Computed values

1. (101)-oriented α-cristobalite SiO2 with 4.9 single surface silanol groups per square nanometer, etch step (*CH2)(*O)2SiF + HF(g) + NH3(g) → (*CH2)(*O)SiF2 + *OH + NH3(g) (HF breaking the Si-O back bond, with NH3 as the proton's relay; CH2 in place of one of the site's O neighbours), 1.63 nm² surface cell: r2SCAN+rVV10 (remark: not checked against measurements; a better way to the gas may need less) E_des of the gaseous product 0.64 eV
2. hydroxylated tetragonal SrTiO3(001), SrO-ended, with 3.3 OH that bridge two Sr and 3.3 lattice OH per nm², etch step *Sr + *OH + HCl(g) → *Sr-Cl + H2O(g) (HCl turning OH into H2O, with its Cl going to Sr), 1.21 nm² surface cell: ωB97M-V//r2SCAN+rVV10 (remark: not checked against measurements; a better way to the gas may need less; the surface is metastable, as it has a lower form) energy to desorb the gaseous product 1.17 eV
3. a-Si3N4 (4.3 F nm⁻², 4.3 NH nm⁻²), etch step (*N)3SiF + HF(g) + H2O(g) → (*N)2SiF2 + *NH + H2O(g) (HF breaking the Si-N back bond, with H2O as the proton's relay), fourfold-coordinated Si, initially 1.58 Å from F and 1.73/1.77/1.80 Å from its N neighbors, 1.77 Å bond dissociates, 1.16 nm² simulation cell: r2SCAN+rVV10 (remark: not checked against measurements; a better way to the gas may need less; its edge-sharing tetrahedra may be unusually reactive; one patch of a glass that a learned potential made; one site of one small amorphous model; the surface is metastable, as it has a lower form) E_des of the gaseous product 0.41 eV
4. AlN(0001) with a mixed 3:1 NH2:NH3 termination covering all outermost Al atoms, etch step *Al + *NH2 + HI(g) → *Al-I + NH3(g) (HI turning NH2 into NH3), 1.00 nm² surface cell: rev-vdW-DF2//r2SCAN+rVV10 (remark: not checked against measurements; a better way to the gas may need less; other bonds change too; the polar slab has an unscreened field) E_des of the gaseous product 1.74 eV
5. Pt(111) with a terrace F coverage of 0.9 nm⁻², etch step *PtF + *F → PtF2(g) (the Pt is an adatom, and takes F from the terrace), 1.07 nm² surface cell: r2SCAN+rVV10 (remark: not checked against measurements; its electronic state is in doubt; the open-shell product is less sure; the product is barely a minimum) energy to desorb the gaseous product 2.62 eV
6. chlorine-covered silicon (001) 2×1 surface, reaction SiH4(g) + Cl* → H* + SiH3Cl(g) (exchange with a surface group; the two bonds swap partners) at a surface Si atom, 2.36 nm² surface cell: rev-vdW-DF2//r2SCAN+rVV10 (remark: not checked against measurements; includes a rearrangement after desorption) desorption energy of the volatile product -0.10 eV
7. chlorine-covered silicon (001) 2×1 surface, reaction SiH4(g) + Cl* → SiH3* + HCl(g) (exchange with a surface group; the two bonds swap partners) at a surface Ge atom next to Ge, 2.36 nm² surface cell: r2SCAN+rVV10 (remark: not checked against measurements; includes a rearrangement after desorption; other bonds change too) desorption energy of the volatile product -0.11 eV
8. hydroxylated wurtzite ZnO(10-10), with 3.0 terminal OH, 3.0 bridging OH and 3.0 H2O per nm², reaction O-H* + Hf(NEtMe)4 → O-Hf(NEtMe)3* + HNEtMe (first ligand exchange), 1.34 nm² surface cell: r2SCAN+rVV10 (remark: not checked against measurements; includes a rearrangement after desorption) desorption energy of the volatile product -0.16 eV
9. Ru(0001) with a terrace Cl coverage of 4.0 nm⁻², etch step *RuO + *Cl → RuOCl(g) (the Ru is an adatom, and takes Cl from the terrace), 1.01 nm² surface cell: rev-vdW-DF2//r2SCAN+rVV10 (remark: not checked against measurements; a structure isn't fully relaxed; its electronic state is in doubt; the open-shell product is less sure; the product is barely a minimum) energy to desorb the gaseous product 4.81 eV
10. clean TiN(100), etch step *Ti + *NH2 + HCl(g) → *Ti-Cl + NH3(g) (HCl turning NH2 into NH3; once the site has reacted with 2 HCl), 1.16 nm² surface cell: r2SCAN+rVV10 (remark: not checked against measurements; a better way to the gas may need less) energy to desorb the gaseous product 1.47 eV
11. NiAl(110) with 6.5 Cl per nm² on its terrace, etch step *NiCl + *Cl → NiCl2(g) (the Ni is an adatom, and takes Cl from the terrace), 0.92 nm² cell: r2SCAN+rVV10 (remark: not checked against measurements; a structure isn't fully relaxed; the open-shell product is less sure) energy to desorb the gaseous product 2.63 eV, product desorption energy from the most stable adsorption geometry found 2.93 eV
12. amorphous HfO2 with 6.7 F/nm², etch step *HfF5 + *O + HF(g) + H2O(g) → *HfF5-F + *O-H + H2O(g) (HF splitting its H-F bond over HfF5 and O, with H2O as the proton's relay), at a site where one Hf atom starts bonded to F at 1.89, F at 2.06, F at 2.09, F at 2.15, F at 2.16, O at 1.96 Å, 1.19 nm² cell: RPBE//r2SCAN+rVV10 (remark: not checked against measurements; a better way to the gas may need less; one patch of a glass that a learned potential made; one site of one small amorphous model; the surface is metastable, as it has a lower form) energy to desorb the gaseous product 0.62 eV
13. GaN(0001) with every outermost Ga singly capped (NH2:NH3 = 3:1), etch step *Ga + *NH2 + HF(g) → *Ga-F + NH3(g) (HF turning NH2 into NH3), 1.05 nm² surface cell: rev-vdW-DF2//r2SCAN+rVV10 (remark: not checked against measurements; includes a rearrangement after desorption; the polar slab has an unscreened field) energy to desorb the gaseous product -1.31 eV
14. Co(0001) with a terrace Br coverage of 1.2 nm⁻², etch step *Co + *Br → CoBr(g) (the Co is an adatom, and takes Br from the terrace), 0.84 nm² surface cell: r2SCAN+rVV10 (remark: not checked against measurements; the open-shell product is less sure; the product is barely a minimum) energy to desorb the gaseous product 3.88 eV
15. Ge(100)-(2×1), with one OH and one H on each dimer, and every OH on the same side of the row, reaction O-H* + SiH3(NiPr2) → O-SiH3* + HNiPr2 (first ligand exchange), 1.28 nm² cell: rev-vdW-DF2//r2SCAN+rVV10 (remark: not checked against measurements; includes a rearrangement after desorption; the by-product is still bonded) desorption energy of the volatile product -0.15 eV
16. fluorinated (-111) facet of m-ZrO2 carrying 18.0 F per square nanometre, ligand transfer F* + SiCl4 → Cl* + SiFCl3, which hands Cl to a top Zr atom (originally bonded to 5 F and 3 O), 1.33 nm² surface cell: HSE06-D3(BJ)//r2SCAN+rVV10 (remark: not checked against measurements; includes a rearrangement after desorption; the starting site has a lower form; the surface is metastable, as it has a lower form) energy to desorb the gaseous product 0.02 eV
17. hydroxylated α-Al2O3 substrate, (0001) face, bridging OH site density 15.3 nm⁻², reaction O-H* + CoCp2 → O-Co(C5H5)* + CpH (first ligand exchange), 1.37 nm² surface cell: rev-vdW-DF2//r2SCAN+rVV10 (remark: not checked against measurements; includes a rearrangement after desorption; its electronic state is in doubt) desorption energy of the volatile product -0.28 eV
18. W(110) with a terrace Br coverage of 0.9 nm⁻², etch step *WBr3 + *Br → WBr4(g) (the W is an adatom, and takes Br from the terrace), 1.13 nm² surface cell: r2SCAN+rVV10 (remark: not checked against measurements; the open-shell product is less sure) product desorption energy from the most stable adsorption geometry found 6.12 eV
19. bare (110) surface of rutile TiO2, etch step *Ti + *OH + HBr(g) → *Ti-Br + H2O(g) (HBr turning OH into H2O; once the site has reacted with 1 HBr), 1.15 nm² surface cell: RPBE//r2SCAN+rVV10 (remark: not checked against measurements; a better way to the gas may need less; sensitive to the slab's thickness) energy to desorb the gaseous product 0.84 eV
20. Nb(110) with a terrace F coverage of 3.3 nm⁻², etch step *NbOF2 + *F → NbOF3(g) (the Nb is an adatom, and takes F from the terrace), 1.23 nm² surface cell: r2SCAN+rVV10 (remark: not checked against measurements) product desorption energy from the most stable adsorption geometry found 3.69 eV